Formula	Space group	Case	Theory	Remark	Substitution energy [eV]
TaBaSe3	No. 194	point defect K_{Ba}, substitution level 1/6	DFT-LDA	doubtful: it includes the strain energy of another functional's geometry	1.8